Simulation summary

* AlBa₂GeP (#11), at 600 K: r²SCAN+rVV10 third- to second-order force ratio F3/F2 in percent at classical thermal displacements 29, four-phonon percentage of the total scattering rate of heat-carrying phonons 18, tunnelling contribution as a percentage of thermal conductivity 9
* Ca₃F₂Sn (#63): DFT (r2SCAN) volume 22.9 A^3/atom